crystal	space group	case	method	result
NiLi₆	C2/m	-	PBEsol	lattice parameter a 7.665 Å; unit cell dimension b 4.432 Å; length of lattice vector c 6.947 Å; ρ 1.520 g cm⁻³; average nearest-neighbor distance ⟨d_NN⟩ 2.531 Å; mean Ni–neighbor distance (8 nearest neighbors) 2.659 Å
AgCu₆	R-3	substitutional zinc impurity at the silver site (ZnAg), 1 in 4	r2SCAN	lattice parameter a 6.832 Å; length of lattice vector c 6.321 Å; ⟨d⟩ from the doped site to its 12 NNs 2.569 Å; per-atom volume change ΔV/V_0 -1.157 %
tetragonal STO	-	substitutional lutetium impurity at the titanium site (LuTi), 1 in 8	r2SCAN	lattice parameter a 5.575 Å; length of lattice vector c 7.954 Å; ⟨d⟩ from the doped site to its 6 NNs 2.126 Å; per-atom volume change ΔV/V_0 3.224 %
LaRhBN	P4/nmm	-	PBEsol	lattice parameter a 3.836 Å; length of lattice vector c 7.457 Å
Pb₂CdO₂I₂	-	substitutional fluorine impurity at the oxygen site (FO) in a sheet, 1 in 10	r2SCAN	lattice parameter a 4.081 Å; unit cell dimension b 12.64 Å; height difference Δz between the highest and lowest atoms 4.494 Å; ⟨d⟩ from the doped site to its 4 NNs 2.499 Å; relative change in area per atom 1.452 %
POF	P2₁	-	HSE06+D3	lattice parameter a 4.741 Å; unit cell dimension b 4.405 Å; length of lattice vector c 4.996 Å
SrTi₄O₈	R-3m	-	r2SCAN	lattice parameter a 5.895 Å; length of lattice vector c 18.03 Å
TiNbV	P4/nmm	-	r2SCAN	lattice parameter a 3.200 Å; length of lattice vector c 9.484 Å